Calculated properties

GeSi7 in Pmm2, +3% uniaxial strain along [001]; r²SCAN; theoretical band gap: 0.6 eV
Ru4Al3In9 in P1, +2.4% biaxial strain in the (001) plane, other dimensions held; TPSSh; theoretical band gap: 0.4 eV